Computed values

With DFT-r2SCAN, we obtain for a V_O–2F complex near the o-HfO2(100)/a-SiO2 interface (in o-HfO2, 0.3 Å away from interface 1) (remark: one site in one model; involves a charge at which the stack's own anions bond to each other; the same calculation in HSE06 missed its lab check) a transition level above valence band of orthorhombic HfO2 (+2/0) of 0.61 eV.